DFT results

a-Si0.39As0.15Se0.46 was studied in r2SCAN (remark: a learned potential made the glass), where its static relative permittivity equals 9.04.

Within r2SCAN, a-Hf0.58La0.21Ti0.21O1.895 (remark: a learned potential made the glass) is found to have a static relative permittivity of 21.5.

a-Sn0.75In0.16Zn0.09O1.83 was studied in r2SCAN (remark: a learned potential made the glass), where its static relative permittivity equals 14.5.

a-Sn0.39In0.37Ge0.24O1.815 was studied in r2SCAN (remark: a learned potential made the glass), where its static relative permittivity equals 13.2.

a-Ta0.34Zr0.25Al0.23La0.18O1.965 was studied in r2SCAN (remark: a learned potential made the glass), where its static relative permittivity equals 18.3.

a-Al0.66Hf0.25Mg0.09O1.58 was studied in r2SCAN (remark: a learned potential made the glass), where its static relative permittivity equals 11.5.

Within r2SCAN, amorphous Al41Ba30Hf29 oxide (remark: a learned potential made the glass) is found to have a static relative permittivity of 12.6.

amorphous Zr37Hf27Ti19La17 oxide was studied in r2SCAN (remark: a learned potential made the glass), where its static relative permittivity equals 24.0.

Within r2SCAN, a-Zn0.65Mg0.21Ga0.07W0.07O1.175 (remark: a learned potential made the glass) is found to have a static relative permittivity of 12.9.

Within r2SCAN, a-In0.86Zn0.14O1.43 (remark: a learned potential made the glass) is found to have a static relative permittivity of 16.6.

Within r2SCAN, a-Ge0.15Si0.24Sb0.1S0.51 (remark: a learned potential made the glass) is found to have a static relative permittivity of 9.29.

melt-quenched amorphous silicon lanthanum oxide (La/(Si+La) = 0.17) was studied in r2SCAN (remark: a learned potential made the glass), where its static relative permittivity equals 6.24.